DFT results

formula; symmetry; functional; result
MoW₃Se₂S₆; P3m1; r²SCAN+rVV10; average volume per atom 18.7 Å^3/atom
URa₂S₄; Pbam; HSE; theoretical energy band gap 2.55 eV
Fe₂Tl₃Se₄; C2/m; r²SCAN+rVV10; formation energy -0.43 eV per atom
ZrHf₂Ce₃P₆; C2/m; r²SCAN; formation energy -1.61 eV per atom
C6H5O7PSSn2; P-1; r²SCAN+rVV10; "CB effective mass m_n* within the layers 2.5 m_e; DOS effective mass m_d* of the conduction band 5.2 m_e; conduction band effective density of states N_c at 300 K 3e+20 cm^-3; CB1–CB2 separation 0.12 eV; effective mass (holes) 4.0 m_e; hole effective mass parallel to the layers 3.4 m_e"
ZrRh2Pd; P4/mmm; r²SCAN; "average atomic basin volume of zirconium from Bader analysis 12.0 Å³; average atomic basin volume of rhodium from Bader analysis 16.7 Å³; average atomic basin volume of palladium from Bader analysis 16.3 Å³"
Ni₂MgSi₂; I4/mmm; r²SCAN; "Ni 3d electron count per atom (filled states) 8.9; Ni 3d-band center vs. E_F (occupied states) -2.65 eV; Si 3p electron count per atom (filled states) 3.4; Si 3p-band center vs. E_F (occupied states) -4.11 eV"
NpK₃Br₆; P2₁/c; r²SCAN+rVV10; Np magnetic moment 3.76 μB
Zr₄NS; I4₁md; r²SCAN; "imaginary part of the interband dielectric function at 3 eV 14; imaginary part of the interband dielectric function at 5 eV 7.0"
TiMnTe₄; C2/m; r²SCAN+rVV10; bulk modulus B 33 GPa
Sc₂SiO₅ (scandium monosilicate); I4₁/amd; GW (G₀W₀@r²SCAN); theoretical energy band gap 5.79 eV
BaNa₄Si₂Se₆; C2; r²SCAN+rVV10; "DOS effective mass m_d* of the conduction band 1.6 m_e; conduction band effective density of states N_c at 300 K 5.2e+19 cm^-3; CB1–CB2 separation 0.20 eV; effective mass (holes) 2.1 m_e; m*_DOS,h 2.8 m_e; valence-band effective DOS at 300 K 1.2e+20 cm^-3"
Ir₂NiF₈; C2/m; r²SCAN+U shifted to the HSE06 gap; "refractive index for 589 nm light polarised parallel to the b-axis 2.01; refractive index (589 nm, 15° from c) 2.41; real part of the refractive index at 589 nm with the electric field 33° off the a axis 3.13"
AlCaSr; Cmcm; r²SCAN; "magnetisation μ_0M 0.041 T; spin polarization ratio at the Fermi level 2 %"
PuLi₈O₆; R3̄; r²SCAN; "size of the spin moment per plutonium atom with spin-orbit interaction included 3.40 μB; total spin mag. moment incl. SO coupling 3.85 μB per formula unit"
2H-tantalum(IV) selenide; P6₃/mmc; r²SCAN+rVV10; "elastic modulus c11 171 GPa; elastic modulus c12 53.0 GPa; elastic modulus c13 9.0 GPa; elastic modulus c33 42.5 GPa; elastic modulus c44 12.5 GPa"